DFT results

r2SCAN meta-GGA run on cryolite-type CuNa3F6 finished: formation energy = -2.53 eV/atom
r2SCAN meta-GGA run on AgPd2P2O8 (#70) finished: net magnetic moment = 0.08 μB/atom
r2SCAN meta-GGA run on Cu5Ni (#65) finished: elastic constant (C11) = 220 GPa, elastic constant (C12) = 152 GPa, elastic constant (C13) = 149 GPa, elastic constant (C22) = 214 GPa, elastic constant (C23) = 158 GPa, elastic constant (C33) = 216 GPa
r2SCAN+rVV10 run on lead(II) selenide (PbSe) (#63) finished: field gradient Vzz (Pb) = -20.4 ×10²¹ V/m², field gradient's asymmetry (Pb) = 0.14, field gradient Vzz (Se) = -1.04 ×10²¹ V/m², field gradient's asymmetry (Se) = 0.75
r2SCAN meta-GGA run on Ga2Ru3Ta (#123) finished: calculated band gap with spin-orbit coupling = 0.00 eV
r2SCAN meta-GGA run on SnZr2Th (#63) finished: nearest neighbours (Zr–Zr) = 3.12 Å, nearest neighbours (Zr–Sn) = 3.15 Å, nearest neighbours (Th–Sn) = 3.25 Å
r2SCAN meta-GGA run on Ni6MoTi (#25) finished: colour CIELAB (L*) = 83, colour CIELAB (a*) = 1, colour CIELAB (b*) = -2, colour CIELAB (C*) = 3
r2SCAN shifted to the HSE06 gap+SOC run on CdTl6I2Br6 (#225) finished: direct absorption at 589 nm = 0.00 per μm, efficiency of an ideal solar cell 0.5 μm thick by direct absorption = 9.5 %
r2SCAN meta-GGA run on Pu2InK3O9 (#164) finished: nearest neighbours (Pu–O) = 2.01 Å, nearest neighbours (In–O) = 2.17 Å, nearest neighbours (K–O) = 2.94 Å
r2SCAN+rVV10 run on C12H24Cl2CuMn2N4O8 (#2) finished: mean Bader basin volume (Cl) = 32.6 Å³
r2SCAN+rVV10 run on ThMgNa2Te4 (#10) finished: volume = 31.2 Å³/atom
r2SCAN meta-GGA run on In3Cu2PtLa3 (#189) finished: electrons per atom (filled shells, La 5d) = 2.2, band centre from the Fermi level (filled shells, La 5d) = -2.05 eV, electrons per atom (filled shells, La 4f) = 0.2, band centre from the Fermi level (filled shells, La 4f) = -1.43 eV, electrons per atom (filled shells, Pt 5d) = 8.9, band centre from the Fermi level (filled shells, Pt 5d) = -3.22 eV
r2SCAN meta-GGA run on Ta3W (P2/m) finished: formation energy = -0.04 eV/atom
r2SCAN meta-GGA run on HgMg2LiF8 (#65) finished: volume = 12.2 Å³/atom
HSE06 hybrid DFT run on CsP2AtO8 (C2/m) finished: calculated least direct gap = 4.55 eV, calculated band gap with spin-orbit coupling = 2.84 eV, calculated least direct gap with spin-orbit coupling = 2.92 eV
r2SCAN meta-GGA run on In4NiLa (#63) finished: absorption of a small sphere in water (400 to 700 nm) = 14 μm²/μm³, absorption of a small sphere in water (700 to 1350 nm) = 4.3 μm²/μm³